First-principles data

BN [F-43m], Mn atom occupying a B lattice site, charge -1, spin 5/2, about Td symmetry, nucleus: B with 4 N at 1.56 to 1.57 Å, 3.61 Å from the atom with the most spin, mean of 6 alike | r2SCAN on HSE06 geometries | C_Q(¹¹B): -0.18 MHz | atomic spin population (Voronoi partitioning): 0.001 electrons
amorphous In-Zn oxide (In:Zn = 1:3), O atom (bonded to 4 Zn; 2.75 Å from the defect) at an O vacancy holding one H (charge -1; as H on metal; the missing O was bonded to 1 In and 3 Zn; nearest metals Zn at 1.9 Å, Zn at 2.0 Å, Zn at 2.1 Å, In at 2.2 Å and Zn at 3.1 Å) | LAK on r2SCAN geometries (remark: such values missed their lab check; a learned potential made the glass; it may ionize in a larger cell; metals trap two of the electrons, and in HSE06 such forms are almost never as stable as charge +1) | electric quadrupole coupling constant C_Q of the O-17 nucleus: -1.63 MHz
α-AlF3(01-12) at its sixfold-coordinated site, reaction Al* + 3 F* + 3 HCOOH(g) → Al vacancy + Al(HCOO)3(g) + 3 HF(g) at a top Al atom (originally bonded to 6 F), 1.92 nm² surface cell | r2SCAN+rVV10 (remark: this method missed its lab check on which materials etch) | overall reaction energy, normalised to the number of atoms removed: 5.55 eV
amorphous phase of LaAlO3, reaction Al-O + NH3 → Al-NH2 + H-O of one molecule with one Al-O bond, at a representative 1.79 Å Al–O bond, with the attacked Al coordinated by 4 O, and the leaving O by 2 Al and 1 La at 93° and 126° to that bond | r2SCAN on r2SCAN+rVV10 geometries (remark: barely checked against measurements; a learned potential made the glass; other bonds change too; probably about 0.2 eV too low, to judge by coupled cluster on molecules; the search is unsure in glasses with a metal; the attacked bond doesn't fully break; includes a lasting rearrangement of the glass) | E(TS) − E(free molecule) − E(empty glass): 2.53 eV
α-Al2O3 [R-3c], Al vacancy neighboring a Ga atom occupying an Al lattice site, charge -2, spin 1/2, about C1 symmetry, nucleus: Al with 6 O at 1.83 to 1.96 Å, 1.86 Å from the atom with the most spin | DD-PBE0 on HSE06 geometries | ²⁷Al quadrupolar coupling constant: -1.82 MHz | atomic spin population (Voronoi partitioning): -0.008 electrons
CuAl2 [I4/mcm], Ru-N pair (Ru on Cu's site and interstitial N), θ phase structure, 96-site supercell | r2SCAN meta-GGA (remark: not checked against measurements) | binding energy (most stable structure identified, positive for attraction and negative for repulsion): 0.090 eV
4H-SiC, Ge atom occupying a Si lattice site neighboring a B atom occupying a C lattice site, 4H, charge +1, S = 1, hexagonal Si site and quasi-cubic C site, approximately C1 symmetry | HSE06 hybrid DFT (remark: such values missed their lab check; the ground state is unsure; not corrected for spin contamination; values under 150 MHz may be the supercell's) | electron spin dipole-dipole part of the fine-structure parameter D: 3022 MHz | magnitude of the spin-spin contribution to the fine-structure parameter E: 21 MHz
gas-phase dissociative ionization e⁻ + Pt(CO)3(NMe3) → Pt(CO)3⁺ + NMe3 + 2 e⁻ | B2GP-PLYP-D3(BJ)//ωB97X-D3(BJ) (remark: not checked against measurements) | 0 K thermochemical limit for the reaction: 9.21 eV
intermediate in the aqueous cleavage of the Si-O bond of Si(CH2CH2CF3)(CH3)2-OSiH3 (a cluster model of a silylated oxide or low-k film) by HF, 3 further explicit waters, etchant at 1 mol/L, associative path; at this point: adduct | B3LYP-D4/C-PCM | Si–O distance to the leaving group: 1.826 Å | d(Si–F) of the new bond: 1.970 Å | angle subtended at the central atom by the added group and the leaving group: 170 degrees
beta-Ga2O3, Na atom occupying a Ga lattice site, Ga site with 6 O ligands, mean bond length 2.00 Å, net spin moment 2 μB when the charge is +2 and 1 μB when it is +1 | HISS (remark: from an extrapolated curve; such barriers missed their lab check, and real ones can be far lower) | classical electron-capture energy barrier from the crossing of the configuration-coordinate curves, initial charge +2: 1.43 eV
Si–N bond cleavage in the silicon nitride cluster model SiF3-N(SiH3)2 by HF with acetic acid in aqueous solution, with 3 extra waters treated explicitly, 1 mol L⁻¹ preassembled etchant, via an associative path other than the lowest path identified | ωB97M-V/SMD//B3LYP-D4 (remark: this method missed its lab check; ωB97M-V's Si-N barriers are far below those from measured etch rates) | free energy of activation ΔG_act (25 °C, max. rise from reactants or any prior minimum): 30.5 kJ mol⁻¹
Zn2SnO4 [P4122], Re atom occupying a Sn lattice site | r2SCAN with HSE06 band edges | ZPL (h⁺ capture at q = +1): 1.72 eV | relaxation energy E_rel (hole capture, initial charge +1): 0.79 eV | mean phonon energy E_ph for capture of a hole by the +1 charge state: 63 meV | Huang–Rhys factor S (lower bound, hole capture, q = +1): 12.5 | ΔE_b (classical, nonradiative hole capture, q = +1): 0.28 eV | emission FWHM at 300 K for hole capture in charge state +1: 0.57 eV
amorphous multicomponent oxide with In, Ga and Zn cations in a mole ratio of 2:1:3, In atom (bonded to 6 O; 3.99 Å from the defect) at interstitial H (charge -1; as H on metal; nearest metals Zn at 1.6 Å, Zn at 1.7 Å, Ga at 2.5 Å, Zn at 2.5 Å and Ga at 3.0 Å) | r2SCAN meta-GGA (remark: such values missed their lab check, which had only other elements; a learned potential made the glass; usually not the lowest form at this charge) | ¹¹⁵In quadrupolar coupling constant C_Q: -196 MHz | EFG tensor asymmetry: 0.36
SiH2I2 over fluorinated c-In2O3(111) (bixbyite, 3.4 F_br per nm²), molecular adsorption, coverage 0.56 nm⁻² | RPBE-D3//r2SCAN+rVV10 (remark: not checked against measurements; partly dissociated, with a bond stretched by over 18%; at best metastable, as a reacted form is lower in r2SCAN+rVV10; a bond of the surface opens) | binding energy to the surface (negative if bound): -1.36 eV
amorphous multicomponent oxide with In, Ga and Zn cations in a mole ratio of 1:1:2, O atom (bonded to 1 Ga and 3 Zn; 3.84 Å from the defect) at an O vacancy (charge +2; the missing O was bonded to 4 Zn; nearest metals Zn at 1.9 Å, Zn at 2.2 Å, Zn at 2.4 Å, Zn at 2.7 Å and Zn at 2.9 Å) | r2SCAN meta-GGA (remark: not checked against measurements; a learned potential made the glass; without the cell's charged background, about 0.2 eV higher per unit of positive charge; with the core hole its sign may differ) | O 1s binding energy shift without final-state effects, relative to the O average in the defect-free film: 0.29 eV | initial-state O 1s core-level binding energy shift relative to the same atom in the defect-free structure: -0.11 eV
GaN [P63mc], Mg substituting for Ga at an a-type threading edge dislocation (TED), Burgers vector 1/3⟨11-20⟩, line along [0001], glide plane (1-100), core structure: 8 ring, one defect per 10.4 Å of line | HSE06 on r2SCAN geometries (remark: not checked against measurements) | thermodynamically stable defect charge state at the core, midgap Fermi level: -1 e | lowest-formation-energy charge state in the bulk crystal, E_F at midgap: -1 e | charge transition level ε(0/-1) at the dislocation core, relative to the bulk VBM: 0.75 eV | (0/-1) transition level above the bulk valence band maximum for the defect in bulk material: 0.11 eV
Ir(111)-(2×2)-O (θ = 1/4, fcc sites), Cl atom (bonded to Ir of the surface; one of 3 alike) of reacted SnCl4 (split into ClSn (on Ir) and 3 × Cl (on Ir)), surface concentration Γ = 0.98 nm⁻² | r2SCAN ΔSCF on r2SCAN+rVV10 geometries (remark: not checked against measurements; other products may be lower) | ΔBE(Cl 2p3/2) vs. Cl bonded to Sn in SnCl4(g) (adsorbate-free surface work function Φ added): -3.28 eV | Cl 2p3/2 BE shift, initial-state part (adsorbate-free surface WF added, reference: Cl bonded to Sn in gas-phase SnCl4): -0.38 eV | electronic relaxation part of the work-function-corrected chlorine 2p3/2 XPS shift vs. Cl attached to Sn in SnCl4 vapour (Φ of the adsorbate-free surface added): -2.90 eV
anatase TiO2 [I41/amd], N atom occupying an O lattice site neighboring an Al atom occupying a Ti lattice site, charge +1, spin 1/2, about Cs symmetry, nucleus: Ti with 5 O at 1.87 to 2.02 Å and 1 N at 1.95 Å, 1.95 Å from the atom with the most spin | r2SCAN on HSE06 geometries (remark: in a test radical the isotropic part was over 25% off the all-electron value) | A_iso(⁴⁷Ti): 5.87 MHz | dipolar hyperfine constant T for ⁴⁷Ti (A∥ = a_iso + 2T): 0.73 MHz
In at the Σ17 (530)[001] STGB in bcc Mo, replacing the least crowded molybdenum atom, one solute atom for every 0.87 nm² | r2SCAN meta-GGA (remark: this method missed its lab check) | energy change on moving the solute from a substitutional site in bulk Mo to the segregation site: -0.75 eV
hydroxylated monoclinic HfO2(-111) surface (2.3 terminal OH/nm², 2.3 bridging OH/nm²), Cl atom (bonded to In, and to Hf of the surface; one of 2 alike) of intact adsorbed InCl3, surface concentration Γ = 0.76 nm⁻² | r2SCAN ΔSCF on r2SCAN+rVV10 geometries (remark: its lab check passed, but had no case like this) | binding energy E_b of the chlorine 2p3/2 level with respect to the vacuum level of the surface without adsorbates (calibrated to one measured line): 203.75 eV
polar o-Hf0.75Zr0.25O2 with 6.25% of the cations replaced by Ti, cell and ions relaxed to zero stress, single Hf23Zr7Ti2O64 SQS cell | r2SCAN+rVV10 | mean Ti charge state from Bader partitioning, positive for electron loss: 2.36 e | mean Hf charge state from Bader partitioning, positive for electron loss: 2.73 e | mean Zr charge state from Bader partitioning, positive for electron loss: 2.69 e | mean O charge state from Bader partitioning, positive for electron loss: -1.35 e
bilayer of α-In2Se3-type Ga2Te3 (fourfold side down) in AbBcA CaAbC stacking, stacking listed bottom to top, anions in uppercase | r2SCAN+rVV10 (remark: not checked against measurements; rough, as the gap is nearly or fully closed; a layer's own planes slip at some shifts, so it may keep its form only by symmetry) | VBM with respect to the top-side vacuum level (at 0.30 of the way from Γ to M): -5.384 eV | layer 1 contribution to the VBM (layers counted from the bottom): 0.00 % | layer 2 contribution to the VBM (layers counted from the bottom): 100 % | conduction band minimum at M relative to the top vacuum level: -5.393 eV | layer 1 contribution to the CBM (layers counted from the bottom): 90 % | layer 2 contribution to the CBM (layers counted from the bottom): 10 %
amorphous multicomponent oxide with In, Ga and Zn cations in a mole ratio of 3:1:2, O atom (bonded to 1 In, 1 Ga and 1 Zn; 3.61 Å from the defect) at an O vacancy (charge 0; the missing O was bonded to 3 In; nearest metals In at 1.9 Å, In at 1.9 Å, In at 2.3 Å, Zn at 3.5 Å and Zn at 3.5 Å) | HSE06 on r2SCAN geometries (remark: such values missed their lab check; a learned potential made the glass) | electric quadrupole coupling constant C_Q of the O-17 nucleus: 5.44 MHz
Pb2ZrTiO6 [R3m], interstitial Ar | HSE06 hybrid DFT (remark: a lower state may be missing; the carriers may be the host's own; the host's gap is unsure; the guest may have taken a host atom's site; this method missed its lab check) | ε(0/+2) − E_v: 1.61 eV | E_c − ε(0/+2): 2.31 eV
alpha-quartz GeO2, interstitial Zr, lowest-energy structure on the migration pathway | DFT (PBEsol) (remark: a rival form or path lies close; not checked against measurements) | relaxation volume in charge state +4 with the Fermi level at the valence band maximum: -5.5 Å³ | charge-state +4 relaxation volume, Fermi level pinned to the conduction band edge: 14.5 Å³
In/Gd co-substituted wurtzite AlN with cation-site fractions of 8.33% In and 8.33% Gd, cell and ions relaxed to zero stress, single Al40In4Gd4N48 SQS cell | r2SCAN+rVV10 | ε_⊥^S (static, E ⊥ c): 8.91 | static k value along c at fixed strain: 10.50
amorphous ternary oxide containing gallium and zinc in a mole ratio of 5 to 1, O atom (bonded to 3 Ga; 3.09 Å from the defect) at interstitial H (charge +1; as a hydroxyl; nearest metals Ga at 2.3 Å, Ga at 2.4 Å, Ga at 2.7 Å, Ga at 2.9 Å and Ga at 3.0 Å) | HSE06 on r2SCAN geometries (remark: such values missed their lab check; a learned potential made the glass) | electric quadrupole coupling constant C_Q of the O-17 nucleus: 6.35 MHz
InGaZnO4 [P2/m], W atom occupying an In lattice site neighboring a Sn atom occupying a Ga lattice site, with an ordered cation distribution, In sublattice site surrounded by 6 O at 2.19 Å on average, net spin moment 1 μB when the charge is +3 and 2 μB when it is +2 | HSE06 hybrid DFT (remark: the same atoms are lower as another defect; the pair isn't bound at some charges; such values missed their lab check) | relaxation energy in charge state +3, from the equilibrium geometry of charge state +2: 0.94 eV | S_HR in charge state +3, from the geometry of charge state +2: 26 | effective phonon energy ħΩ in charge state +3, along the +3/+2 configuration coordinate: 31 meV | effective phonon energy ħΩ in charge state +2, along the +3/+2 configuration coordinate: 30 meV | emission FWHM at 0 K for hole capture in charge state +2: 0.45 eV
Cl⁻ + MoCl4·py channel in gas-phase DEA to the pyridine adduct MoCl5·py, py: pyridine | ωB97M-V//ωB97X-D3(BJ) (remark: not checked against measurements) | 0 K thermochemical limit for the reaction: -1.94 eV
diamond cubic Si, interstitial F neighboring substitutional S, spin-polarized, total moment 0 μB at charge state +1 and 1 μB at charge state 0 | r2SCAN meta-GGA (remark: it has rearranged away from the named sites; depends on the cell's size; such barriers missed their lab check, and real ones can be far lower) | classical electron-capture energy barrier from the crossing of the configuration-coordinate curves, initial charge +1: 0.02 eV | electron capture barrier from Marcus theory (initial charge state +1): 0.02 eV
orthorhombic YF3 [Pnma], C atom occupying an Y lattice site | r2SCAN meta-GGA (remark: the spin is unsure) | μ_C in the PAW sphere at defect charge state q = -2: 0.43 μ_B | μ_C in the PAW sphere at defect charge state q = -3: 0.78 μ_B | μ_C in the PAW sphere at defect charge state q = -4: 0.38 μ_B
a single Ru adatom on Pt(111) with a quarter monolayer of I | DFT (PBEsol) (remark: the same calculation in r2SCAN+rVV10 missed its lab check on metal adatoms; the adatom is metastable, as it's lower once it enters or rearranges the surface; functionals disagree on its spin; the added element's arrangement is assumed) | adatom binding energy relative to the free atom (negative = bound): -6.032 eV